When the (100) surface of HfNb3N4 in Imm2 (7.5 Å film) is calculated with r2SCAN meta-GGA, the work function is 4.00 eV.
We ran HSEsol on the (0001) face of WSn₂ in P6₂22, hexagonal (12.5 Å film) (remark: doubtful: the k-mesh, or the interpolation on it, may be too coarse) and found that its work function is 4.25 eV.
We ran DFT (PBEsol) on the (001) face of MnP-type chromium phosphide (11.9 Å film) (remark: doubtful) and found that its work function is 4.93 eV.
We ran DFT (PBE) on the (110) surface of B2 HfCo in Pm-3m (11.2 Å film) and found that its work function is 3.93 eV.
We ran AM05 on a (110) thin film of TiFe (about 12 Å thick) and found that its work function is 4.04 eV.
We ran rev-vdW-DF2 on a 2D slab of SbGaSe₂Te in Cm, monoclinic (2 layers) (remark: doubtful) and found that its work function is 5.35 eV.
When the (112̄0) face of LiFeN in P6₃mc, hexagonal (8.8 Å film) is calculated with WC (remark: doubtful), the work function is 3.57 eV.
We ran DFT (PBE) on the (001) face of TiN (titanium nitride) (10.5 Å film) and found that its work function is 2.84 eV. As measured, TiN (Fm-3m) has a work function of 3.74 eV (approximate value).
When the (100) face of Si₂CGe in Pmn2₁, orthorhombic (5.0 Å film) is calculated with DFT (PBE), the work function is 4.98 eV.
We ran WC on the (010) surface of WMoSi4 in Cmmm (15.8 Å film) and found that its work function is 4.49 eV.
We ran DFT (PBE) on the (110) face of CoAgAl₂ in P4mm, tetragonal (9.0 Å film) and found that its work function is 4.47 eV.
When a bismuth-on-iron substitution in a sheet of FeS (iron(II) sulfide) (25% Bi) is calculated with DFT-LDA (remark: doubtful), the work function is 4.72 eV.